First-principles data

Q: What does r2SCAN+rVV10 give for the reaction Ca-O + H2 → Ca-H + H-O of one molecule with one Ca-O bond in non-crystalline CaMgSi$_{2}$O$_{6}$ (at one 2.45 Å bond picked for a low product, with the attacked Ca bonded to 5 O, and the leaving O to 1 Si, 1 Mg and 1 Ca at angles of 98° and 137° to the bond, in the product) (remark: a learned potential made the glass; other bonds change too)?
A: The distance from the attacked Ca to the leaving O is 3.27 Å, the distance from the attacked Ca to the molecule's attacking H is 2.22 Å, the distance from the molecule's attacking H to the transferred H is 2.89 Å and the distance from the leaving O to the transferred H is 0.98 Å.